Calculated properties

non-crystalline Ga-Zn oxide of metal composition Ga:Zn = 1:1, O atom (bonded to 1 Ga and 3 Zn; to 4 Zn without the defect; 2.78 Å from the defect) at an O vacancy (charge 0; the missing O was bonded to 2 Ga and 2 Zn; nearest metals Ga at 1.2 Å, Ga at 1.6 Å, Zn at 2.4 Å, Zn at 2.4 Å and Zn at 3.4 Å)
functional: HSE06 on r2SCAN geometries
remark: such values missed their lab check; a learned potential made the glass
quadrupole coupling C_Q of ¹⁷O: -5.01 MHz

SnCl₄ + PH₃ → Sn(PH₂)Cl₃ + HCl (gas-phase protonolysis)
functional: PBE0-D3(BJ)//ωB97X-D3(BJ)
reaction enthalpy at 298 K: 16.7 kJ/mol

hydroxyl-covered (0001) face of alpha-Al₂O₃ with 15.3 bridged OH groups/nm², band of the O-H stretch of hydrogen-bonded OH bonded to two Al (3 modes per cell) at the reacting site after the step O-H* + SiCl4 → O-SiCl3* + HCl, 1.4 nm² cell
functional: r2SCAN+rVV10
remark: not checked against measurements; the product may have lower forms
infrared intensity (per cell, field normal to the surface): 280 km/mol

Ir(111) covered by a quarter monolayer of fcc-hollow O in a (2×2) structure, band of the bend of CH bonded to two C and Ir (mixed with the C-C stretch of CH bonded to two C and Ir; the 3rd highest in wavenumber of 6 such; 2 modes per cell) at the reacting site after the step RuCp2 → Ru(C5H5)* + C5H5*, 1.0 nm² cell
functional: rev-vdW-DF2
remark: such values missed their lab check in r2SCAN+rVV10; the product may have lower forms
harmonic wavenumber (intensity-weighted mean): 1230 cm-1

a bilayer of GaSe-type Ga2SSe (Se-Ga-Ga-S from the bottom) on HfS2 in AbC BccB stacking, sites lettered from the bottom, anions in capitals, strained to a common lattice
functional: rev-vdW-DF2 with spin-orbit coupling
remark: not checked against measurements
valence band maximum relative to the vacuum above (at Γ): -6.197 eV
share of the valence band maximum on layer 1 from the bottom: 1 %
share of the valence band maximum on layer 2 from the bottom: 99 %
conduction band minimum relative to the vacuum above (at M): -5.523 eV
share of the conduction band minimum on layer 1 from the bottom: 99 %
share of the conduction band minimum on layer 2 from the bottom: 1 %

TaTiN₂ in I4₁/amd, diffusion of nitrogen-site indium via nitrogen vacancies, an ordered alloy
functional: PBEsol on r2SCAN geometries
remark: not checked against measurements
solute-vacancy binding energy (positive if they attract): 1.06 eV

bixbyite yttrium oxide, nitrogen-on-oxygen substitution adjacent to an yttrium monovacancy, charge -3, spin 1/2, on the Y site with 6 O at a mean 2.28 Å, about C1 symmetry
functional: PBEsol on HSE06 geometries
net spin on all the N atoms: 0.86 electrons
net spin on all the O atoms: 0.12 electrons
net spin on all the Y atoms: 0.02 electrons

freestanding (101)-oriented Hf₀.₅Zr₀.₅O₂ thin film 8 cation layers thick, cut from the ferroelectric orthorhombic Pca2_1 phase, polar axis c, Hf and Zr in alternate planes, 1×2 cell, with 3 × (OH⁻ added on the positive face and H⁺ added on the negative face) per 74 Å² cell
functional: LDA on r2SCAN+rVV10 geometries
remark: not checked against measurements; includes the effect of the field from its faces' net charge; the bare film is only metastable
energy change from the bare film (per pair of charges put on the faces, taking up H2O, negative if favorable): -2.660 eV